Computed values

ZrTiO4 in R-3m; r2SCAN; a-axis lattice constant 3.529 Å; lattice parameter c 16.90 Å; crystallographic density Dx 5.551 g/cm3; mean NN distance 2.098 Å; vs experiment: ZrTiO4 (orthorhombic, Pbcn): density = 5.06 g/cm³